DFT results

| Compound | Space group | System | Method | Remark | Result |
|---|---|---|---|---|---|
| bromellite (BeO) | - | Ru_i center, with the pure elements as reservoirs | r2SCAN with HSE06 band edges | a lower state may be missing; an unsure finite-size correction; not checked against measurements | formation energy with Fermi level in mid gap 12.08 eV; most stable charge with Fermi level in mid gap 2 e |
| 2H-MoSe2 | P63/mmc | interstitial H, with the pure elements as reservoirs | r2SCAN+rVV10 with HSE06 band edges | not checked against measurements | formation energy with Fermi level in mid gap 0.88 eV; most stable charge with Fermi level in mid gap 1 e |
| rutile MgF2 | - | O_F center, with the pure elements as reservoirs | r2SCAN with HSE06 band edges | not checked against measurements | formation energy with Fermi level in mid gap 3.95 eV; most stable charge with Fermi level in mid gap 0.00 e |
| wurtzite CdSe | P63mc | Ti_i center, with the pure elements as reservoirs | r2SCAN+rVV10 with HSE06 band edges | a lower state may be missing; not checked against measurements | formation energy with Fermi level in mid gap -0.19 eV; most stable charge with Fermi level in mid gap 2 e |
| ZrO2 | Pca21 | Se on O's site, on the 4a site with 3 Zr + 1 O neighbours at a mean 2.23 Å, with the pure elements as reservoirs | r2SCAN with HSE06 band edges | not checked against measurements | formation energy with Fermi level in mid gap 6.51 eV; most stable charge with Fermi level in mid gap 0.00 e |
| 2H-MoS2 | P63/mmc | Nb_Mo center, with the pure elements as reservoirs | r2SCAN+rVV10 with HSE06 band edges | not checked against measurements | formation energy with Fermi level in mid gap -1.19 eV; most stable charge with Fermi level in mid gap -1 e |
| wurtzite GaN | - | K_i center, with the pure elements as reservoirs | hybrid DFT (HSE06) | a lower state may be missing; not checked against measurements | formation energy with Fermi level in mid gap 7.61 eV; most stable charge with Fermi level in mid gap 1 e; formation energy with Fermi level at valence band top (charge +1) 6.00 eV |
| α-GeSe | Pnma | O_Se center, with the pure elements as reservoirs | rev-vdW-DF2 with HSE06 band edges | not checked against measurements | formation energy with Fermi level in mid gap -1.30 eV; most stable charge with Fermi level in mid gap 0.00 e |